Relaxed structures from a DFT study of the aqueous cleavage of the Ge-H bond of Ge(SiH3)3-H (a cluster model of SiGe) by water (helped by NH3); 3 further explicit waters

They can include metastable forms and fragments. Learned potentials proposed many of the starting structures.

The reactants' complex (1 Ge, 21 H, 1 N, 4 O and 3 Si atoms, singlet), relaxed in B3LYP-D4 in a continuum of water:
30
pbc="F F F"
Si -1.863 0.605 1.709
Ge -0.999 0.933 -0.496
Si -0.847 3.276 -0.944
Si -2.441 -0.134 -2.077
H 0.413 0.326 -0.603
O 0.624 -2.357 -2.31
N 1.918 1.333 2.099
O 1.872 -1.301 1.455
O -0.136 -2.76 0.293
O 3.009 -1.385 -1.119
H -1.839 -0.835 2.078
H -1.085 1.366 2.72
H -3.273 1.074 1.756
H -2.185 3.909 -0.809
H -0.345 3.527 -2.321
H 0.079 3.928 0.021
H -2.657 -1.56 -1.72
H -3.76 0.552 -2.079
H -1.874 -0.064 -3.449
H 0.706 -3.228 -2.726
H 0.258 -2.536 -1.409
H 1.871 -0.321 1.724
H 1.641 1.903 1.296
H 2.857 1.638 2.366
H 0.515 -2.193 0.774
H 2.338 -1.77 2.163
H 2.674 -1.359 -0.196
H -1.008 -2.44 0.567
H 1.295 1.592 2.868
H 2.242 -1.721 -1.631

The products' complex (1 Ge, 21 H, 1 N, 4 O and 3 Si atoms, singlet), relaxed in B3LYP-D4 in a continuum of water:
30
pbc="F F F"
Si 0.197 -1.564 -2.737
Ge 0.481 0.362 -1.33
Si 2.766 0.755 -0.719
Si -0.652 2.32 -2.138
H -2.032 -0.973 3.414
O 0.957 -2.122 1.491
N -2.946 -0.605 -0.088
O 0.208 1.724 2.229
O 2.106 -0.151 3.169
O -0.331 -0.069 0.275
H 0.815 -2.749 -2.088
H 0.845 -1.337 -4.055
H -1.25 -1.829 -2.946
H 2.85 1.839 0.29
H 3.367 -0.484 -0.164
H 3.52 1.159 -1.934
H -2.09 2.014 -2.354
H -0.051 2.763 -3.422
H -0.538 3.416 -1.141
H 1.575 -2.461 0.826
H 0.445 -1.413 1.02
H -3.552 0.023 0.446
H -3.188 -1.558 0.194
H -3.216 -0.511 -1.07
H -0.552 1.773 2.828
H -0.071 1.1 1.509
H -1.617 -0.812 2.797
H 1.795 -0.908 2.626
H -1.323 -0.269 0.149
H 1.483 0.567 2.923
